Calculated properties

Task: estimate the optB86b-vdW on r2SCAN geometries result for solute Zn atoms in NbN (P-6m2) (Δμ_i ≤ 0 and vacancy E_f ≥ 0 as the only bounds on the rich limits, no limits from other compounds) (remark: the same calculation in r2SCAN missed its lab check).
Answer: Q (V_Nb mechanism, equilibrium, Nb-rich, from the most stable site) 5.65 eV, equilibrium E_a for N-vacancy-assisted diffusion from the ground-state site, Nb-rich 5.98 eV, equilibrium E_a for Nb-vacancy-assisted diffusion from the ground-state site, N-rich 2.98 eV and Q (V_N mechanism, equilibrium, N-rich, from the most stable site) 13.99 eV